With HSE06 on r²SCAN geometries, we obtain for an O atom (bonded to 2 In, 1 Ga and 1 Zn; 3.69 Å from the defect) at an O vacancy holding one H (charge +1; as H on metal; the missing O was bonded to 1 Ga and 3 Zn; nearest metals Ga at 1.8 Å, Zn at 2.1 Å, Zn at 2.3 Å, Zn at 2.8 Å and Zn at 2.9 Å) in a-InGaZnO4 (cooling rate 270 K/ps) (remark: such values missed their lab check; a learned potential made the glass) a quadrupole coupling C_Q of ¹⁷O of 3.31 MHz.